Computed values

[BEEF-vdW (VASP)] O2/V(110) (θO = 1/2 ML): activation energy for O2 dissociation = 0.00 eV, energy change on dissociative chemisorption of O2 = -7.60 eV, work function prior to adsorption of O2 = 5.58 eV
[BEEF-vdW (Quantum ESPRESSO)] O2/Re(0001) (θO = 1/4 ML): activation energy for O2 dissociation = 0.00 eV, energy change on dissociative chemisorption of O2 = -6.77 eV
[r2SCAN (our DFT code)] O2/Nb(110) (θO = 1/4 ML): activation energy for O2 dissociation = 0.00 eV, energy change on dissociative chemisorption of O2 = -9.82 eV, work function prior to adsorption of O2 = 4.38 eV
[BEEF-vdW (VASP, free layers: 2, k points: 12, layers: 4)] O2 on Ti(0001), with oxygen at 1/4 ML: activation energy for O2 dissociation = 0.00 eV, energy change on dissociative chemisorption of O2 = -10.68 eV, work function prior to adsorption of O2 = 4.47 eV